[r²SCAN with HSE06 band edges] Ti₂Pd/c-BN (001) contact (remark: this method failed its lab check): Ec − EF at the interface = 3.52 eV, EF − Ev at the interface = 2.26 eV
[r²SCAN with HSE06 band edges] ErAs/AlN (0001̄) contact (remark: this method failed its lab check; 4f levels left out): Ec − EF at the interface = 2.40 eV, EF − Ev at the interface = 3.20 eV